Computed values

r2SCAN run on Rh4NiIn5 intermetallic (P4/mmm), (101)-oriented surface, 9.2 Å thick film finished: surface energy = 1.82 J/m2
PBEsol run on HfIrAl5 (P4/mmm), Nb substituting for Hf, 1 in 4 finished: density of states within about 0.4 eV of the Fermi level = 0.378 states/eV per atom
LDA run on HfBr2I2 (P2/c), neutral hafnium vacancy, 30-atom supercell, referenced to the pure elements (remark: doubtful: it includes the strain energy of another functional's geometry) finished: formation energy = 7.24 eV
PET-OMat-S (machine-learned potential) run on Ga4BAs5 (I-4), neutral boron interstitial, 40-atom supercell, referenced to the pure elements finished: formation energy = 2.71 eV
PBEsol run on Pb4TeSe3 (C2/m) (remark: doubtful: the cell and its end members may not have kept one structure) finished: energy of mixing from PbTe and PbSe in the Cmcm structure = 13.67 meV/atom
r2SCAN run on Mg2CdZnSe4 (magnesium cadmium zinc selenide) (P3m1), aluminum substituting for cadmium, on 1 of 4 sublattice sites finished: substitution energy = 0.85 eV
PET-MAD-S 1.6 (machine-learned potential) run on ZrTi2Ru3 intermetallic (P4/mmm), (110)-oriented surface, 8.8 Å thick film finished: surface energy = 2.54 J/m2
MACE-MPA-0 (machine-learned potential) run on Sc7InN8 (scandium indium nitride) (Pmmm), neutral indium antisite on the scandium site (site 1 of 4), 32-atom supercell, referenced to the pure elements finished: formation energy = 4.50 eV